{"compound": "wurtzite ZnO(10-10) fluorinated to 11.9 F/nm²", "system": "surface Zn atom (bonded to O and 2 F, and to F of the adsorbate; 1.2 Å below the adsorbate-free surface's top heavy atom) beside intact adsorbed MoF6, adsorbed at a surface density of 0.75 × 10¹⁴ per cm²", "method": "HSE06 ΔSCF on r²SCAN+rVV10 geometries", "remark": "its lab check passed, but had no case like this; the surface is metastable, as it has a lower form; partly dissociated, with a bond stretched by over 18%; at best metastable, as a reacted form is lower; a bond of the surface opens", "core-level Zn 2p3/2 binding-energy shift (relative to the substrate's own line) [eV]": 0.44}